Computed values

## pristine C54 TiSi₂(001), surface Ti atom (bonded to 8 Si, and to Cl of the adsorbate; 0.1 Å above the adsorbate-free surface's top heavy atom; one of 2 alike) beside reacted Cl2 (split into 2 × Cl (on Ti)), adsorbate coverage of 0.64 per nm²
r2SCAN+rVV10 results
remark: the thin slab distorts; the surface is metastable, as it has a lower form; other products may be lower
shortest bond length Ti-Si: 2.64 Å
longest bond length Ti-Si: 2.89 Å
bond length Ti-Cl (to the adsorbate): 2.26 Å